First-principles data

ScAlSi (I4/mmm) by DFT (r2SCAN) → ΔE_f -0.6 eV atom⁻¹
antifluorite Li2Se by DFT (r2SCAN) → ΔE_f -1.4 eV atom⁻¹; vs measured: formation enthalpy = -434.1 kJ/mol (298 K, average of two measurements, calorimetry)
Cs2Pt (P63/mmc), no spin by DFT (PBE) → ΔE_f 0.0 eV atom⁻¹
LiAlF4 (lithium aluminum fluoride) (Cccm) by hybrid DFT (HSE06) → ΔE_f -3.5 eV atom⁻¹
Na2O2·2H2O (C2/m) by r²SCAN+rVV10 → ΔE_f -1.2 eV atom⁻¹
K-La-Co compound K8LaCo (P-3m1) by DFT (r2SCAN) → ΔE_f 0.1 eV atom⁻¹
MgPa2O6 (magnesium protactinium oxide) (Immm) by r²SCAN+U → ΔE_f -3.8 eV atom⁻¹
HfTiMn4Rh6 (C2/m) by DFT (r2SCAN) → ΔE_f -0.7 eV atom⁻¹
Rb3IO5 (Cmcm) by hybrid DFT (HSE06) → ΔE_f -1.1 eV atom⁻¹
Mg-Rh-In compound MgRhIn (Pmmm) by DFT (r2SCAN) → ΔE_f -0.5 eV atom⁻¹
Ba2BiInO6 (barium bismuth indium oxide) (Fm-3m) by DFT (r2SCAN) → ΔE_f -2.1 eV atom⁻¹
Cs2ScBr5 (cesium scandium bromide) (P4/mmm) by r²SCAN+rVV10 → ΔE_f -2.0 eV atom⁻¹